DFT results

We ran PET-OMat-S+D3(BJ) (machine-learned potential) on Te-I ([1-100] axis strained uniaxially by -1.5%) and found that its energy relative to the unstrained structure is 0.159 meV/atom and its axial stress under uniaxial loading (tensile positive) is -0.093 GPa.

Experimentally, unstrained SiO2 (phase not stated) has a density of 2.65 g/cm³ (crystalline). We ran PBEsol on SiO2 [Ima2] (+1% uniaxial strain along [100]) and found that its unit-cell edge length a is 9.961 Å, its b is 8.550 Å, its unit-cell parameter c is 5.137 Å, its crystallographic density D_x is 1.825 g/cm³, its mean NN distance is 1.616 Å and its minimum first-shell distance around O is 1.610 Å.

When Lu3ScN [No. 221] (at a pressure of 1.5 GPa) is calculated with PBEsol, the volume per atom is 20.4 A^3/atom.

When Cu2GaAlO4 [No. 164] (+2% biaxial strain parallel to (0001)) is calculated with LDA, the average electron effective mass is 0.53 m₀.